* Zr$_3$PtPdNiAl$_3$ (space group P-62m): TM density of states N(E) averaged over approximately E$_F$ ± 0.4 eV 0.488 states/eV per atom
* Ge4Si5C3 (space group P3m1): DFT (r2SCAN) density of states N(E) averaged over approximately E$_F$ ± 0.4 eV 0.101 states/eV per atom
* FeRh$_2$Ge (space group I4/mmm), spins up-up-down: DFT (PBEsol) density of states N(E) averaged over approximately E$_F$ ± 0.4 eV 0.927 states/eV per atom, near-E$_F$ spin polarization -15.32 %, largest single-site spin moment (m$_{max}$) 2.976 μ_B, energy relative to the FM-initialized state 62.44 meV per Fe atom
* Cu$_2$BiBSe$_4$ (space group Ama2): DFT (LDA) density of states N(E) averaged over approximately E$_F$ ± 0.4 eV 0.178 states/eV per atom
* LaPdPtGe2 (space group C2): r²SCAN+SOC density of states N(E) averaged over approximately E$_F$ ± 0.4 eV 0.492 states/eV per atom
* W$_2$MoSiC$_4$ (space group P3m1), -3% biaxial strain in the (0001) plane, other dimensions held: hybrid DFT (HSE06) density of states N(E) averaged over approximately E$_F$ ± 0.4 eV 0.357 states/eV per atom
* Sr8AuN4 (space group R-3m), +3.6% shear strain between [11-20] and [0001]: SCAN+rVV10 density of states N(E) averaged over approximately E$_F$ ± 0.4 eV 0.243 states/eV per atom
* CaLaPt2Ni6B2 (space group P6/mmm): MN15-L density of states N(E) averaged over approximately E$_F$ ± 0.4 eV 0.396 states/eV per atom
* Mn3Pt (space group P-4m2), -0.8% uniaxial strain along [100]: DFT (r2SCAN) density of states N(E) averaged over approximately E$_F$ ± 0.4 eV 0.619 states/eV per atom, largest single-site spin moment (m$_{max}$) 3.486 μ_B; vs measured: unstrained Mn3Pt (cubic, Pm-3m): ordered moment = 3 μB (for Mn, 77 K)
* Ru2Ir9Co (space group P4/mmm), -2.4% biaxial strain in the (001) plane: DFT (r2SCAN) density of states N(E) averaged over approximately E$_F$ ± 0.4 eV 0.865 states/eV per atom, near-E$_F$ spin polarization -4.41 %
* NpSi2 (space group C2/c): DFT (LDA) density of states N(E) averaged over approximately E$_F$ ± 0.4 eV 1.921 states/eV per atom, largest single-site spin moment (m$_{max}$) 3.250 μ_B
* NbTe$_2$ (space group P6$_3$/mmc), -1% biaxial strain in the (0001) plane: vdW-DF2 density of states N(E) averaged over approximately E$_F$ ± 0.4 eV 0.683 states/eV per atom
* FeRh$_2$In (space group Fm-3m): DFT (LDA) density of states N(E) averaged over approximately E$_F$ ± 0.4 eV 1.071 states/eV per atom, near-E$_F$ spin polarization -76.44 %, largest single-site spin moment (m$_{max}$) 3.081 μ_B, magnetocrystalline anisotropy energy (positive for an easy axis) 0.000 meV/atom, volumetric magnetocrystalline anisotropy K$_{mc}$ (positive for easy axis, negative for easy plane) 0.000 MJ/m³, orbital magnetic moment of the most magnetic element 0.130 μ_B
* Co$_3$Sn$_4$ (space group C2/m), no spin: DFT (r2SCAN) density of states N(E) averaged over approximately E$_F$ ± 0.4 eV 0.919 states/eV per atom
* ReMo2PtSe8 (space group P2/m): r²SCAN+rVV10 density of states N(E) averaged over approximately E$_F$ ± 0.4 eV 0.623 states/eV per atom
* Mn$_3$Co$_4$Ga (space group P4/mmm): DFT (PBEsol) density of states N(E) averaged over approximately E$_F$ ± 0.4 eV 0.679 states/eV per atom, near-E$_F$ spin polarization 72.31 %, largest single-site spin moment (m$_{max}$) 2.833 μ_B
* CrAs2 (space group Pnnm), spins up-down-up-down: vdW-DF-cx density of states N(E) averaged over approximately E$_F$ ± 0.4 eV 0.570 states/eV per atom, largest single-site spin moment (m$_{max}$) 1.828 μ_B, E − E(FM start) 82.05 meV per Cr atom
* Sc$_6$SnGeS$_4$ (space group C2/m), +2% uniaxial strain along [010]: r²SCAN+rVV10 density of states N(E) averaged over approximately E$_F$ ± 0.4 eV 0.503 states/eV per atom
* Cu$_3$Nb$_2$S$_8$ (space group P-3m1), on the lattice of Pd3Nb2S8: DFT (LDA) density of states N(E) averaged over approximately E$_F$ ± 0.4 eV 0.562 states/eV per atom, largest single-site spin moment (m$_{max}$) 0.000 μ_B
* VO$_2$ (space group Cmcm), +0.75% biaxial strain in the (001) plane: DFT (PBEsol) density of states N(E) averaged over approximately E$_F$ ± 0.4 eV 0.428 states/eV per atom, near-E$_F$ spin polarization 83.23 %, largest single-site spin moment (m$_{max}$) 1.570 μ_B, strain energy 0.753 meV/atom, average in-plane stress (tensile positive) 1.825 GPa
* Fe$_7$Au$_9$ (space group I4/mmm), on the lattice of Fe7Pd9: DFT (PBEsol) (remark: doubtful) density of states N(E) averaged over approximately E$_F$ ± 0.4 eV 1.428 states/eV per atom, near-E$_F$ spin polarization -18.34 %, largest single-site spin moment (m$_{max}$) 2.690 μ_B
* Hf$_2$TaWNi$_2$Si$_6$ (space group Cm): LAK (remark: doubtful: the average over energy may be far from the value at the Fermi level itself, and can even change the other way) density of states N(E) averaged over approximately E$_F$ ± 0.4 eV 0.428 states/eV per atom
* Ag$_2$Sn$_2$Te$_3$ (space group P2$_1$/c): optB88-vdW density of states N(E) averaged over approximately E$_F$ ± 0.4 eV 0.263 states/eV per atom
* Cu$_2$GeTe$_3$ (space group Cc): MS1 density of states N(E) averaged over approximately E$_F$ ± 0.4 eV 0.210 states/eV per atom
* ScAuAl (space group P-62c), -0.8% biaxial strain in the (10-10) plane: SG4 density of states N(E) averaged over approximately E$_F$ ± 0.4 eV 0.437 states/eV per atom, average in-plane stress (tensile positive) -1.478 GPa
* BaSr$_2$Ag$_3$O$_6$ (space group C2/m): DFT (PBEsol) density of states N(E) averaged over approximately E$_F$ ± 0.4 eV 0.170 states/eV per atom, polycrystalline shear modulus in the Voigt-Reuss-Hill approximation 51.61 GPa, VRH Young's modulus 132.4 GPa, ν$_{VRH}$ 0.283, polycrystalline longitudinal sound velocity 5.045 km/s, transverse wave speed c$_T$ in a polycrystalline solid 2.775 km/s
* Nb8AlCr3Mo4 (space group Pm-3m): DFT (PBEsol) density of states N(E) averaged over approximately E$_F$ ± 0.4 eV 0.911 states/eV per atom
* Nb$_2$C (space group Pnma): GAM density of states N(E) averaged over approximately E$_F$ ± 0.4 eV 0.411 states/eV per atom
* FePt4PdP (space group P4/mmm): DFT (LDA) density of states N(E) averaged over approximately E$_F$ ± 0.4 eV 0.577 states/eV per atom, largest single-site spin moment (m$_{max}$) 3.379 μ_B
* FeAg2Cu3Sn6 (space group P3m1): DFT (PBEsol) density of states N(E) averaged over approximately E$_F$ ± 0.4 eV 0.527 states/eV per atom, near-E$_F$ spin polarization -28.17 %, largest single-site spin moment (m$_{max}$) 1.724 μ_B
* IrRhZnAl (space group P-43m): hybrid DFT (HSE06) density of states N(E) averaged over approximately E$_F$ ± 0.4 eV 0.220 states/eV per atom
* Ta$_4$MnRu (space group Pmmn): DFT (LDA) density of states N(E) averaged over approximately E$_F$ ± 0.4 eV 0.669 states/eV per atom